| formula | space group | case | theory | remark | result |
|---|---|---|---|---|---|
| monoclinic Zn5S3Se2 | Cm | uniaxial strain ∥ [001]: +3% | r²SCAN | - | longest S bond length in the first coordination shell 2.382 angstrom; mean transverse normal strain -0.675 % |
| orthorhombic CdHg2ZnS4 | Amm2 | - | PBEsol | - | longest S bond length in the first coordination shell 2.555 angstrom |
| HfSn2S6 | C2/m | at 1.5 GPa | PBE+D3(BJ) | - | longest S bond length in the first coordination shell 2.599 angstrom; change in cell volume -4.215 % |
| orthorhombic Cd2SSe | I2_12_12_1 | under biaxial strain of -2% in the (001) plane | r²SCAN | - | longest S bond length in the first coordination shell 2.552 angstrom; out-of-plane strain ε_⊥ for the (001) orientation 2.898 % |
| monoclinic InVS2Se2 | Cm | uniaxial strain ∥ [001]: +0.75% | PBE+D3(BJ) | - | longest S bond length in the first coordination shell 2.700 angstrom; mean transverse normal strain -0.147 % |
| NbW3S2Se6 | Cm | +0.8% biaxial strain in the (001) plane | PBE+D3(BJ) | - | longest S bond length in the first coordination shell 2.453 angstrom; out-of-plane strain ε_⊥ for the (001) orientation -0.304 % |
| orthorhombic Sn2S3Se | Pmc2_1 | uniaxial strain ∥ [010]: -2% | PBE+D3(BJ) | - | longest S bond length in the first coordination shell 2.607 angstrom; mean transverse normal strain 0.542 % |
| NbW3S7Se | Pm | -1.5% uniaxial strain along [010] | PBE+D3(BJ) | - | longest S bond length in the first coordination shell 2.458 angstrom; mean transverse normal strain 0.244 % |
| CdMnSSe | Cm | -1.5% biaxial strain in the (001) plane | PBEsol | - | longest S bond length in the first coordination shell 2.535 angstrom; out-of-plane strain ε_⊥ for the (001) orientation 1.903 % |
| Sn4S5Te3 | Cm | -1.5% biaxial strain in the (100) plane | PBE+D3(BJ) | - | longest S bond length in the first coordination shell 2.646 angstrom; out-of-plane strain ε_⊥ for the (100) orientation 1.563 % |
| AgCu4As3S4 | Pm | at 8 GPa | PBE | - | longest S bond length in the first coordination shell 2.487 angstrom; change in cell volume -13.08 % |
| orthorhombic CuBiS2 | Pnma | under biaxial strain of +1.2% in the (001) plane | PBE | - | longest S bond length in the first coordination shell 2.608 angstrom |
| monoclinic CdMg2ZnS3Se | Cm | under biaxial strain of +1.2% in the (001) plane | r²SCAN | - | longest S bond length in the first coordination shell 2.556 angstrom; out-of-plane strain ε_⊥ for the (001) orientation -1.692 % |
| monoclinic SnSSe | C2/m | uniaxial strain ∥ [010]: -1% | PBE+D3(BJ) | - | longest S bond length in the first coordination shell 2.604 angstrom; mean transverse normal strain 0.299 % |
| orthorhombic Na2LiS3 | Amm2 | external pressure of 1.5 GPa | PBE | - | longest S bond length in the first coordination shell 2.175 angstrom; change in cell volume -4.689 % |
| SnPS3 | P21/c | +1.5% biaxial strain in the (001) plane | PBE | - | longest S bond length in the first coordination shell 2.052 angstrom; out-of-plane strain ε_⊥ for the (001) orientation -1.554 % |
| monoclinic MnNiP2S6 | C2 | under biaxial strain of -2.4% in the (001) plane | rev-vdW-DF2 | - | longest S bond length in the first coordination shell 2.034 angstrom; out-of-plane strain ε_⊥ for the (001) orientation 1.033 % |
| monoclinic BeZnSTe | Cm | under biaxial strain of -0.8% in the (001) plane | r²SCAN | - | longest S bond length in the first coordination shell 2.366 angstrom; out-of-plane strain ε_⊥ for the (001) orientation 0.626 % |
| monoclinic BiTaS2Se2 | Cm | uniaxial strain ∥ [010]: -1.5% | PBE+D3(BJ) | - | longest S bond length in the first coordination shell 2.812 angstrom; mean transverse normal strain 0.382 % |
| monoclinic Hf2ZrTiS8 | P2/m | under biaxial strain of -1% in the (001) plane | PBE+D3(BJ) | - | longest S bond length in the first coordination shell 2.537 angstrom; out-of-plane strain ε_⊥ for the (001) orientation 0.365 % |
| InGaS3 | Cm | +0.75% biaxial strain in the (010) plane | LDA | - | longest S bond length in the first coordination shell 2.673 angstrom; out-of-plane strain ε_⊥ for the (010) orientation -0.446 % |
| monoclinic Ge4SSe2Te | Pm | uniaxial strain ∥ [001]: +1.5% | rev-vdW-DF2 | - | longest S bond length in the first coordination shell 2.523 angstrom; mean transverse normal strain -0.253 % |
| chalcostibite copper antimony disulfide | - | under biaxial strain of +0.8% in the (001) plane | PBE | - | longest S bond length in the first coordination shell 2.624 angstrom; out-of-plane strain ε_⊥ for the (001) orientation -0.675 % |
| orthorhombic TaMo2ReS8 | Pmm2 | under biaxial strain of -0.5% in the (010) plane | r2SCAN+D3(BJ) | - | longest S bond length in the first coordination shell 2.433 angstrom; out-of-plane strain ε_⊥ for the (010) orientation 0.051 % |
| orthorhombic K2MnS2 | Ibam | uniaxial strain ∥ [100]: +1.6% | PBEsol | - | longest S bond length in the first coordination shell 2.407 angstrom; mean transverse normal strain -0.543 % |
| arsenopyrite (iron sulfarsenide) | - | under biaxial strain of -4.5% in the (100) plane | PBE | doubtful | longest S bond length in the first coordination shell 2.336 angstrom; out-of-plane strain ε_⊥ for the (100) orientation 1.739 % |
| monoclinic manganese phosphorus trisulfide | C2/m | under biaxial strain of -1.5% in the (001) plane | rev-vdW-DF2 | - | longest S bond length in the first coordination shell 2.038 angstrom; out-of-plane strain ε_⊥ for the (001) orientation 0.619 % |
| As2S3 | P-1 | -0.75% uniaxial strain along [100] | PBE+D3(BJ) | - | longest S bond length in the first coordination shell 2.304 angstrom; mean transverse normal strain 0.287 % |
| monoclinic W4Se7S | Cm | under biaxial strain of -3% in the (001) plane | PBE+D3(BJ) | - | longest S bond length in the first coordination shell 2.413 angstrom; out-of-plane strain ε_⊥ for the (001) orientation 0.937 % |
| NbS2Cl2 | C2/m | -2.4% uniaxial strain along [100] | r2SCAN+D3(BJ) | - | longest S bond length in the first coordination shell 2.000 angstrom; mean transverse normal strain 0.510 % |
| monoclinic HfSSe | P2/m | under biaxial strain of +0.75% in the (100) plane | PBE+D3(BJ) | - | longest S bond length in the first coordination shell 2.555 angstrom; out-of-plane strain ε_⊥ for the (100) orientation -0.298 % |
| AgS | C2/c | -2.4% biaxial strain in the (001) plane | PBEsol | - | longest S bond length in the first coordination shell 2.507 angstrom; out-of-plane strain ε_⊥ for the (001) orientation 2.903 % |